Relaxed structures from a DFT study of an N vacancy near the interface of SiO2 on the polar faces of GaN

They can include metastable forms and reference structures, such as a clean host or a free molecule. Learned potentials proposed many of the starting structures, and made any amorphous part.

A periodic cell (Ga79H6N74O73Si33, net moment 1 μB), relaxed in r2SCAN:
265
Lattice="11.4786 0 0 -0.4415 11.4701 0 0.483 -0.349 25.1699" pbc="T T T"
N 2.341 8.84 0.426
N 8.381 7.249 0.491
N 9.369 4.211 0.688
N 6.226 4.918 0.744
N 3.263 5.797 0.701
N 0.099 6.507 0.707
N 4.575 11.175 0.699
N 1.875 0.468 0.842
N 10.713 9.576 0.814
N 10.289 1.194 0.908
N 7.183 1.952 0.906
N 1.011 3.491 0.851
N 7.666 10.319 0.851
N 4.092 2.742 0.973
Ga 4.186 9.289 1.077
Ga 10.214 7.758 1.24
Ga 7.995 5.458 1.258
Ga 1.878 7.08 1.262
Ga 1.047 10.089 1.314
Ga 6.756 0.141 1.431
Ga 3.685 0.91 1.405
Ga 8.966 2.457 1.437
Ga 2.772 4.043 1.437
Ga 11.113 4.76 1.36
Ga 5.052 6.346 1.362
Ga 7.036 8.507 1.375
Ga 0.549 1.715 1.491
Ga 5.858 3.22 1.534
Ga 9.424 10.879 1.484
N 1.888 7.058 3.241
N 10.236 7.788 3.232
N 4.102 9.319 3.197
N 11.137 4.739 3.315
N 8.051 5.512 3.25
N 4.98 6.275 3.325
N 7.181 8.551 3.329
N 1.019 10.079 3.274
N 6.752 0.14 3.374
N 3.662 0.909 3.363
N 0.573 1.691 3.413
N 8.942 2.456 3.388
N 5.857 3.208 3.445
N 2.759 3.999 3.368
N 9.408 10.856 3.41
Ga 3.212 5.79 3.947
Ga 0.111 6.539 3.897
Ga 8.499 7.273 3.944
Ga 5.399 8.066 3.948
Ga 2.36 8.829 3.911
Ga 10.736 9.551 3.939
Ga 1.895 0.386 3.973
Ga 10.278 1.182 4.018
Ga 7.182 1.922 4.021
Ga 4.073 2.7 4.015
Ga 0.992 3.489 3.992
Ga 9.366 4.257 3.962
Ga 6.306 5.017 3.982
Ga 7.632 10.328 3.989
Ga 4.534 11.077 3.952
N 1.884 0.388 5.925
N 0.991 3.471 5.926
N 9.365 4.254 5.914
N 6.299 5.012 5.932
N 3.222 5.772 5.897
N 0.121 6.532 5.873
N 8.502 7.283 5.909
N 5.418 8.058 5.919
N 2.347 8.837 5.885
N 10.742 9.565 5.896
N 7.632 10.333 5.942
N 4.538 11.096 5.926
N 10.279 1.171 5.968
N 7.167 1.927 5.955
N 4.07 2.705 5.963
Ga 8.935 2.461 6.541
Ga 11.142 4.742 6.529
Ga 1.901 7.05 6.502
Ga 10.266 7.799 6.538
Ga 9.412 10.827 6.55
Ga 6.747 0.137 6.572
Ga 3.645 0.899 6.556
Ga 0.586 1.681 6.567
Ga 5.852 3.228 6.563
Ga 2.741 4.006 6.56
Ga 8.048 5.516 6.597
Ga 4.977 6.279 6.579
Ga 7.183 8.554 6.577
Ga 4.103 9.32 6.58
Ga 1.011 10.084 6.572
N 1.925 7.05 8.434
N 6.759 0.142 8.532
N 3.638 0.904 8.511
N 0.602 1.672 8.526
N 8.918 2.457 8.47
N 5.839 3.232 8.511
N 2.713 4.015 8.502
N 11.137 4.719 8.476
N 4.984 6.274 8.545
N 10.26 7.802 8.494
N 7.194 8.559 8.544
N 9.433 10.814 8.501
N 8.029 5.511 8.562
N 4.121 9.319 8.557
N 1.012 10.093 8.554
Ga 10.264 1.176 9.021
Ga 0.157 6.524 9.002
Ga 7.161 1.952 9.136
Ga 4.044 2.731 9.068
Ga 9.37 4.223 9.133
Ga 2.329 8.798 9.15
Ga 4.54 11.135 9.132
Ga 1.902 0.398 9.23
Ga 0.972 3.463 9.189
Ga 6.26 4.987 9.246
Ga 3.209 5.776 9.183
Ga 8.509 7.285 9.202
Ga 5.456 8.029 9.211
Ga 10.744 9.546 9.21
Ga 7.671 10.344 9.17
N 10.229 1.187 10.899
N 0.222 6.524 10.868
N 3.983 2.762 10.954
N 7.123 1.959 11.087
N 9.354 4.208 11.073
N 3.223 5.768 11.108
N 2.369 8.801 11.102
N 7.738 10.369 11.119
N 4.532 11.153 11.118
N 0.898 3.432 11.214
N 8.508 7.27 11.182
N 5.482 8.052 11.236
N 1.925 0.407 11.291
N 6.214 4.957 11.259
N 10.788 9.489 11.255
Ga 4.125 9.342 11.488
Ga 11.104 4.845 11.606
Ga 6.797 0.162 11.703
Ga 3.742 1.049 11.743
Ga 0.43 1.576 11.712
Ga 8.919 2.418 11.672
Ga 5.716 3.121 11.731
Ga 10.347 7.598 11.673
Ga 9.535 10.91 11.681
Ga 2.714 4.001 11.8
Ga 8.015 5.45 11.775
Ga 1.89 7 11.793
Ga 7.271 8.619 11.888
Ga 1.092 10.037 11.929
Ga 4.912 6.267 11.963
O 10.632 6.042 13.06
O 10.971 0.341 13.191
O 4.878 2.049 13.215
H 2.726 3.938 13.326
H 1.673 6.929 13.301
O 6.659 -0.153 13.448
O 8.943 1.999 13.439
O 8.181 5.307 13.567
O 7.417 8.94 13.682
O 1.45 9.77 13.681
O 4.808 6.358 13.793
Si 9.605 5.581 14.245
Si 9.832 0.936 14.258
Si 7.089 10.36 14.4
O 8.515 11.121 14.748
Si 4.961 2.429 14.817
O 6.062 3.641 14.877
O 3.178 8.081 14.887
Si 2.39 9.492 14.945
O 3.551 10.644 14.945
O 10.139 4.253 14.972
Si 3.938 6.673 15.118
O 2.82 5.493 15.336
O 9.629 6.833 15.275
O 3.516 2.921 15.354
O 10.583 1.685 15.479
O 5.435 1.199 15.744
O 0.983 3.507 15.69
O 6.116 10.239 15.706
Si 10.895 3.211 15.942
Si 2.493 4.03 15.944
O 7.371 5.854 16.035
Si 4.748 11.075 15.958
Si 6.779 4.325 16.163
O 1.564 9.541 16.325
Si 8.525 6.955 16.436
O 4.789 6.798 16.536
O 7.906 3.309 16.707
O 8.2 8.535 16.655
O 10.527 9.865 16.864
O 5.622 4.452 17.3
O 10.354 3.362 17.481
O 2.609 4.122 17.533
Si 0.515 9.572 17.526
Si 9.04 9.658 17.486
O 4.245 10.776 17.466
O 8.136 10.988 17.673
Si 5.271 5.946 17.852
O 9.12 6.482 17.867
Si 8.821 3.217 18.051
O 0.53 8.15 18.329
O 0.939 10.771 18.553
O 6.601 6.444 18.685
O 8.569 1.833 18.828
Si 2.757 4.867 18.94
O 4.064 5.834 18.918
Si 4.885 -0.183 18.985
Si 8.021 0.324 18.982
O 9.385 9.205 19.012
O 6.428 0.264 19.13
O 8.357 4.378 19.096
Si 8.136 5.987 19.059
O 3.994 1.155 19.211
O 1.468 5.793 19.262
Si 0.987 7.294 19.634
O 2.953 3.653 19.972
O 4.033 10.056 19.989
Si 1.214 -0.138 20.072
O 1.672 1.402 20.272
Si 3.161 2.083 20.258
O 2.262 8.054 20.28
O 8.161 11.093 20.332
Si 9.444 10.117 20.359
O 8.585 6.647 20.455
O 10.711 11.111 20.488
O 11.22 7.13 20.685
Si 2.889 9.393 20.939
O 1.702 10.48 21.084
Si 9.75 7.376 21.318
O 9.49 8.97 21.48
O 4.037 2.113 21.612
O 5.313 -0.07 22.425
O 3.34 8.954 22.457
Si 4.839 1.421 22.81
O 9.577 6.785 22.842
Si 5.57 7.576 23.209
O 4.907 4.44 23.487
O 11.02 4.628 23.504
O 1.208 7.606 23.457
O 6.051 2.199 23.564
O 9.774 2.238 23.614
O 8.33 4.415 23.625
O 2.294 4.921 23.642
O 4.152 6.862 23.626
O 1.085 1.121 23.711
O 6.847 6.579 23.665
O 8.152 8.658 23.731
O 7.717 -0.279 23.797
Si 2.36 8.666 23.774
O 3.663 1.068 23.935
Ga 0.767 5.882 23.926
Si 8.41 7.082 23.934
O 1.704 10.167 23.867
O 9.847 10.634 23.852
Ga 5.537 10.694 23.934
Si 9.771 3.784 24.032
Ga 6.582 3.98 23.976
Ga 10.82 0.877 24.109
Si 3.759 5.343 24.078
O 5.499 8.86 24.218
Si 2.305 0.259 24.251
Si 8.377 10.148 24.255
H 1.516 3.108 24.997
H 11.141 9.352 24.968
H 7.626 1.559 25.051
H 4.64 2.388 25.127

A periodic cell (Ga79H6N74O73Si33, charge +3), relaxed in r2SCAN:
265
Lattice="11.4786 0 0 -0.4415 11.4701 0 0.483 -0.349 25.1699" pbc="T T T"
N 8.361 7.239 0.431
N 2.292 8.833 0.406
N 9.338 4.18 0.633
N 3.204 5.74 0.64
N 0.068 6.47 0.626
N 4.544 11.065 0.591
N 6.2 4.864 0.668
N 1.825 0.43 0.809
N 0.962 3.452 0.801
O 5.398 7.971 0.777
N 10.658 9.547 0.789
N 7.646 10.348 0.81
N 10.258 1.166 0.859
N 7.144 1.915 0.861
N 4.053 2.688 0.928
Ga 7.991 5.43 1.242
Ga 10.217 7.729 1.247
Ga 4.025 9.292 1.233
Ga 11.08 4.729 1.34
Ga 1.793 7.077 1.27
Ga 0.973 10.071 1.329
Ga 6.722 0.106 1.435
Ga 3.621 0.86 1.387
Ga 8.944 2.425 1.426
Ga 2.699 3.953 1.431
Ga 4.969 6.179 1.392
Ga 7.167 8.552 1.356
Ga 0.502 1.684 1.488
Ga 5.816 3.159 1.54
Ga 9.402 10.875 1.483
N 8.014 5.489 3.202
N 1.859 7.03 3.208
N 10.21 7.758 3.204
N 4.058 9.298 3.19
N 6.706 0.111 3.343
N 3.635 0.871 3.319
N 2.728 3.968 3.332
N 11.107 4.715 3.275
N 4.947 6.237 3.285
N 7.153 8.527 3.269
N 0.982 10.052 3.262
N 0.541 1.664 3.39
N 8.911 2.429 3.355
N 5.826 3.181 3.416
N 9.372 10.832 3.388
Ga 0.075 6.506 3.911
Ga 8.472 7.246 3.943
Ga 5.379 8.036 3.94
Ga 2.308 8.803 3.938
Ga 1.86 0.362 3.984
Ga 10.247 1.158 4.03
Ga 7.159 1.896 4.026
Ga 4.041 2.667 4.019
Ga 0.954 3.461 3.995
Ga 9.338 4.23 3.957
Ga 6.285 4.984 3.994
Ga 3.172 5.754 3.957
Ga 10.698 9.529 3.952
Ga 7.603 10.307 3.998
Ga 4.5 11.063 3.984
N 1.861 0.369 5.911
N 7.142 1.906 5.937
N 4.044 2.682 5.941
N 0.966 3.452 5.907
N 9.338 4.236 5.888
N 6.275 4.992 5.913
N 3.198 5.75 5.877
N 0.097 6.511 5.855
N 8.475 7.263 5.881
N 5.394 8.036 5.882
N 2.321 8.815 5.874
N 10.714 9.545 5.883
N 7.603 10.313 5.923
N 4.512 11.077 5.916
N 10.252 1.153 5.954
Ga 11.116 4.72 6.539
Ga 1.877 7.027 6.514
Ga 10.24 7.78 6.548
Ga 6.723 0.119 6.59
Ga 3.617 0.88 6.577
Ga 0.561 1.663 6.58
Ga 8.91 2.444 6.551
Ga 5.827 3.206 6.576
Ga 2.715 3.983 6.573
Ga 8.026 5.497 6.606
Ga 4.954 6.259 6.59
Ga 7.159 8.534 6.586
Ga 4.081 9.298 6.59
Ga 0.983 10.067 6.589
Ga 9.386 10.809 6.564
N 1.91 7.034 8.425
N 6.74 0.129 8.528
N 3.621 0.891 8.51
N 0.583 1.659 8.518
N 8.898 2.446 8.463
N 5.82 3.219 8.504
N 2.695 3.999 8.497
N 11.117 4.704 8.466
N 4.967 6.262 8.535
N 10.24 7.787 8.484
N 7.175 8.545 8.531
N 4.105 9.306 8.542
N 0.994 10.08 8.547
N 9.413 10.8 8.494
N 8.011 5.499 8.55
Ga 10.245 1.164 9.032
Ga 0.139 6.51 9.008
Ga 4.027 2.718 9.085
Ga 9.35 4.212 9.147
Ga 1.883 0.387 9.246
Ga 7.143 1.94 9.151
Ga 0.951 3.448 9.206
Ga 3.192 5.762 9.196
Ga 8.491 7.273 9.214
Ga 5.439 8.019 9.225
Ga 2.314 8.784 9.156
Ga 10.726 9.532 9.226
Ga 7.653 10.33 9.184
Ga 4.522 11.121 9.15
Ga 6.245 4.975 9.259
N 10.214 1.179 10.899
N 0.215 6.517 10.864
N 3.973 2.754 10.963
N 7.112 1.954 11.088
N 9.34 4.206 11.078
N 3.213 5.759 11.114
N 2.358 8.794 11.093
N 7.725 10.362 11.12
N 4.521 11.145 11.128
N 0.883 3.424 11.215
N 8.495 7.266 11.179
N 5.472 8.051 11.23
N 1.913 0.404 11.28
N 6.207 4.951 11.258
N 10.778 9.483 11.256
Ga 4.11 9.334 11.51
Ga 11.093 4.841 11.614
Ga 6.79 0.158 11.718
Ga 0.414 1.564 11.732
Ga 8.908 2.414 11.682
Ga 5.708 3.118 11.749
Ga 10.338 7.587 11.685
Ga 9.524 10.905 11.693
Ga 3.731 1.044 11.755
Ga 2.7 3.993 11.812
Ga 8.004 5.449 11.794
Ga 1.879 6.996 11.799
Ga 7.261 8.615 11.904
Ga 1.085 10.034 11.927
Ga 4.907 6.265 11.967
O 10.624 6.064 13.049
O 10.98 0.352 13.185
O 4.894 2.082 13.231
H 2.706 3.923 13.336
H 1.669 6.954 13.309
O 8.95 2.007 13.445
O 6.671 -0.142 13.462
O 8.18 5.339 13.586
O 7.428 8.953 13.691
O 1.51 9.81 13.665
O 4.852 6.4 13.787
Si 9.848 0.952 14.266
Si 9.614 5.601 14.252
Si 7.107 10.374 14.414
Si 4.992 2.47 14.834
O 8.538 11.131 14.757
O 6.089 3.687 14.894
O 10.163 4.266 14.948
O 3.226 8.128 14.89
Si 2.438 9.539 14.938
O 3.588 10.696 14.956
Si 3.981 6.715 15.112
O 2.854 5.54 15.299
O 9.667 6.849 15.287
O 3.554 2.964 15.384
O 10.615 1.706 15.473
O 1.018 3.542 15.671
O 6.144 10.268 15.731
O 5.48 1.244 15.759
Si 10.932 3.237 15.923
Si 2.52 4.086 15.919
Si 4.785 11.123 15.967
O 7.414 5.887 16.082
Si 6.817 4.354 16.18
O 1.601 9.605 16.313
Si 8.573 6.992 16.45
O 4.83 6.825 16.539
O 7.946 3.335 16.716
O 8.242 8.572 16.66
O 10.563 9.916 16.885
O 5.675 4.489 17.337
O 10.405 3.404 17.467
O 2.618 4.242 17.512
Si 0.563 9.64 17.513
Si 9.073 9.698 17.489
O 4.273 10.848 17.488
O 8.163 11.023 17.69
Si 5.336 5.994 17.855
O 9.177 6.549 17.895
Si 8.88 3.257 18.043
O 0.622 8.236 18.348
O 0.982 10.825 18.563
O 6.656 6.482 18.736
O 8.638 1.88 18.84
Si 2.803 4.97 18.909
O 4.133 5.905 18.941
Si 4.934 -0.111 18.994
Si 8.06 0.387 18.98
O 9.415 9.241 19.026
O 8.421 4.414 19.102
Si 8.2 6.017 19.067
O 6.466 0.359 19.15
O 4.019 1.207 19.288
O 1.549 5.906 19.312
Si 1.073 7.405 19.652
O 2.976 3.742 19.938
O 4.114 10.123 20.025
Si 1.231 -0.07 20.06
O 1.601 1.504 20.186
Si 3.084 2.169 20.192
O 8.194 11.159 20.344
O 2.305 8.173 20.392
Si 9.457 10.165 20.358
O 8.664 6.637 20.505
O 10.764 11.097 20.546
O 11.297 7.251 20.698
Si 2.95 9.531 20.98
O 1.803 10.664 21.111
Si 9.82 7.458 21.277
O 9.437 9.015 21.496
O 3.81 2.225 21.661
O 5.352 0.041 22.287
O 3.393 9.127 22.565
Si 4.662 1.43 22.708
O 9.781 6.929 22.881
O 7.161 6.525 23.178
Si 5.647 6.388 23.269
O 11.024 4.556 23.436
O 5.132 4.851 23.369
O 1.329 7.528 23.385
O 8.338 4.313 23.528
O 2.303 4.925 23.458
O 9.729 2.17 23.585
O 5.784 2.278 23.555
O 4.238 6.991 23.637
O 7.623 -0.292 23.744
O 1.059 1.142 23.682
Ga 0.694 5.874 23.839
Si 2.312 8.718 23.761
O 7.953 8.669 23.756
O 9.774 10.604 23.789
O 3.639 0.878 23.889
Si 8.565 7.193 23.885
O 1.485 10.119 23.858
Ga 5.422 10.931 23.896
Ga 6.723 3.74 24.032
Si 9.785 3.714 23.985
Ga 10.8 0.828 24.064
Si 3.62 5.418 24.101
Si 2.21 0.199 24.226
Si 8.31 10.167 24.223
H 1.446 3.027 24.949
H 11.104 9.33 24.944
H 7.656 1.479 25.011
H 4.611 2.322 25.084

A periodic cell (Ga79H6N74O73Si33, charge +1), relaxed in r2SCAN:
265
Lattice="11.4786 0 0 -0.4415 11.4701 0 0.483 -0.349 25.1699" pbc="T T T"
N 8.338 7.204 0.481
N 4.424 11.008 0.529
N 9.303 4.146 0.645
N 2.266 8.767 0.578
N 6.162 4.885 0.709
N 3.19 5.733 0.665
N 0.045 6.445 0.675
N 1.785 0.388 0.797
N 10.229 1.13 0.834
N 7.092 1.884 0.809
N 0.936 3.426 0.793
N 10.62 9.519 0.763
N 7.577 10.309 0.777
N 4.019 2.663 0.94
O 5.357 8.001 0.915
Ga 7.953 5.405 1.248
Ga 10.176 7.697 1.231
Ga 6.61 0.07 1.302
Ga 3.592 0.826 1.342
Ga 11.046 4.698 1.328
Ga 1.786 7.014 1.325
Ga 3.991 9.284 1.301
Ga 0.943 10.024 1.311
Ga 0.48 1.649 1.443
Ga 8.892 2.382 1.375
Ga 2.688 3.961 1.393
Ga 4.935 6.199 1.381
Ga 7.129 8.524 1.361
Ga 9.338 10.837 1.417
Ga 5.791 3.159 1.479
N 7.989 5.466 3.221
N 10.181 7.739 3.212
N 6.657 0.091 3.274
N 3.596 0.853 3.306
N 8.873 2.399 3.325
N 2.696 3.952 3.322
N 11.075 4.688 3.28
N 4.915 6.223 3.307
N 1.825 6.998 3.269
N 7.129 8.509 3.29
N 4.022 9.287 3.261
N 0.938 10.032 3.269
N 9.331 10.809 3.348
N 0.508 1.643 3.365
N 5.797 3.165 3.388
Ga 9.304 4.198 3.931
Ga 0.039 6.482 3.905
Ga 8.444 7.228 3.933
Ga 5.35 8.016 3.938
Ga 2.266 8.785 3.942
Ga 10.656 9.512 3.926
Ga 7.555 10.302 3.95
Ga 1.827 0.342 3.952
Ga 10.212 1.132 3.979
Ga 7.115 1.865 3.968
Ga 4.012 2.649 3.973
Ga 0.929 3.437 3.965
Ga 6.249 4.962 3.969
Ga 3.15 5.727 3.957
Ga 4.47 11.057 3.966
N 1.832 0.353 5.9
N 10.223 1.133 5.926
N 7.112 1.885 5.905
N 4.017 2.664 5.921
N 0.94 3.433 5.895
N 9.311 4.212 5.878
N 6.247 4.971 5.909
N 3.173 5.729 5.89
N 0.064 6.493 5.866
N 8.448 7.247 5.886
N 5.367 8.019 5.897
N 2.286 8.8 5.891
N 10.679 9.53 5.875
N 7.57 10.304 5.901
N 4.485 11.067 5.917
Ga 0.529 1.645 6.545
Ga 8.878 2.421 6.514
Ga 5.8 3.184 6.541
Ga 11.088 4.697 6.514
Ga 1.85 7.007 6.501
Ga 10.211 7.766 6.532
Ga 9.352 10.795 6.532
Ga 6.696 0.107 6.565
Ga 3.589 0.869 6.551
Ga 2.691 3.96 6.55
Ga 7.999 5.478 6.579
Ga 4.93 6.24 6.576
Ga 7.133 8.524 6.561
Ga 4.053 9.285 6.572
Ga 0.949 10.053 6.566
N 8.872 2.431 8.441
N 1.891 7.021 8.423
N 6.717 0.118 8.518
N 3.596 0.878 8.502
N 0.555 1.644 8.498
N 5.797 3.202 8.486
N 2.674 3.982 8.49
N 11.096 4.689 8.453
N 7.99 5.487 8.538
N 4.946 6.247 8.535
N 10.217 7.778 8.482
N 7.154 8.537 8.522
N 4.08 9.294 8.543
N 0.967 10.066 8.539
N 9.387 10.787 8.48
Ga 10.218 1.151 9.004
Ga 0.118 6.496 8.982
Ga 7.12 1.929 9.131
Ga 4.008 2.705 9.068
Ga 9.328 4.199 9.118
Ga 2.288 8.774 9.142
Ga 4.501 11.108 9.129
Ga 1.854 0.373 9.215
Ga 0.93 3.433 9.177
Ga 6.227 4.957 9.234
Ga 3.171 5.746 9.181
Ga 8.466 7.264 9.195
Ga 5.419 8.009 9.203
Ga 10.704 9.523 9.207
Ga 7.629 10.32 9.165
N 0.202 6.509 10.841
N 10.194 1.17 10.879
N 3.96 2.742 10.956
N 7.095 1.948 11.076
N 9.324 4.2 11.056
N 3.197 5.746 11.11
N 2.336 8.789 11.09
N 7.707 10.356 11.111
N 4.505 11.134 11.126
N 0.868 3.413 11.196
N 6.198 4.937 11.238
N 8.476 7.264 11.171
N 5.46 8.046 11.219
N 1.888 0.39 11.262
N 10.767 9.477 11.262
Ga 4.091 9.318 11.493
Ga 11.077 4.831 11.581
Ga 6.774 0.154 11.705
Ga 3.697 1.026 11.706
Ga 0.396 1.559 11.707
Ga 8.892 2.41 11.656
Ga 10.324 7.58 11.658
Ga 9.508 10.899 11.673
Ga 5.693 3.112 11.751
Ga 2.682 3.978 11.803
Ga 7.991 5.443 11.775
Ga 1.861 6.987 11.783
Ga 4.905 6.254 11.934
Ga 7.245 8.615 11.903
Ga 1.077 10.029 11.944
O 10.627 6.059 13.019
O 10.991 0.367 13.165
O 4.892 2.155 13.26
H 2.669 3.895 13.329
H 1.647 6.969 13.294
O 8.978 2.045 13.431
O 6.683 -0.088 13.463
O 8.185 5.359 13.57
O 7.406 8.993 13.691
O 1.554 9.864 13.691
O 4.925 6.374 13.755
Si 9.87 0.984 14.246
Si 9.622 5.618 14.227
Si 7.113 10.422 14.415
O 8.558 11.166 14.738
O 3.36 8.189 14.762
Si 5.014 2.544 14.856
O 6.143 3.73 14.9
O 10.175 4.289 14.932
Si 2.498 9.551 14.949
O 3.592 10.754 15.046
Si 4.053 6.752 15.059
O 2.879 5.625 15.238
O 9.708 6.878 15.247
O 10.658 1.741 15.443
O 3.606 3.078 15.46
O 1.054 3.595 15.633
O 5.493 1.309 15.777
O 6.172 10.341 15.75
Si 10.972 3.273 15.897
Si 2.53 4.199 15.921
Si 4.813 11.192 16.023
O 7.486 5.916 16.071
Si 6.874 4.39 16.184
Si 8.648 7.02 16.444
O 1.704 9.445 16.353
O 4.896 6.867 16.487
O 7.992 3.357 16.718
O 8.348 8.607 16.666
O 10.717 9.857 16.975
O 5.727 4.543 17.331
O 10.46 3.446 17.442
O 2.518 4.487 17.495
Si 9.202 9.689 17.537
Si 0.723 9.59 17.605
O 4.345 10.934 17.554
O 8.341 11.051 17.705
Si 5.407 6.061 17.826
O 9.267 6.561 17.873
Si 8.942 3.294 18.038
O 0.795 8.256 18.545
O 1.182 10.825 18.573
O 6.744 6.548 18.672
O 8.743 1.916 18.835
Si 2.881 5.055 18.938
O 4.202 5.999 18.9
Si 8.22 0.404 18.999
Si 5.078 -0.081 19.075
O 8.472 4.454 19.082
Si 8.272 6.063 19.056
O 9.479 9.213 19.072
O 6.629 0.337 19.15
O 4.194 1.231 19.441
O 1.696 5.958 19.558
O 3.144 3.739 19.81
Si 1.194 7.452 19.894
O 4.281 10.104 20.045
Si 1.401 -0.065 20.075
O 1.693 1.528 20.119
Si 3.174 2.204 20.244
O 8.828 -0.258 20.36
Si 9.589 10.141 20.403
O 8.733 6.668 20.483
O 10.952 11 20.542
O 2.406 8.243 20.671
O 11.356 7.253 20.842
Si 3.157 9.62 21.102
O 2.018 10.77 21.15
Si 9.845 7.437 21.377
O 9.509 9.011 21.545
O 3.688 2.358 21.771
O 5.385 0.317 22.192
Si 5.596 6.686 22.577
O 3.75 9.334 22.685
Si 4.665 1.614 22.777
O 9.666 6.846 22.914
O 4.976 5.126 23.249
O 1.308 7.552 23.443
O 8.331 4.276 23.535
O 11.012 4.566 23.484
O 1.045 0.873 23.596
O 9.798 2.166 23.553
O 5.673 2.579 23.604
O 2.278 4.888 23.578
O 6.962 6.335 23.552
Ga 5.077 10.67 23.635
O 7.906 8.55 23.724
O 9.561 10.632 23.732
O 6.875 10.907 23.709
O 3.843 7.167 23.76
O 3.664 0.846 23.896
Ga 0.72 5.864 23.875
Si 8.411 7.042 23.921
Si 2.586 8.455 23.873
O 1.778 9.949 23.9
Ga 10.776 0.764 24.041
Si 9.765 3.702 23.986
Ga 6.568 4.181 23.953
Si 3.606 5.56 24.086
Si 2.264 0.059 24.2
Si 8.138 10.071 24.169
H 1.439 3.058 24.938
H 11.104 9.248 24.912
H 7.548 1.548 24.955
H 4.62 2.353 25.097
